Computed values

When P on the Te site (next to 2 Cu) in YCuTe2 (P2/m) (1 in 16) is calculated with SOGGA, the substitution energy is 0.42 eV.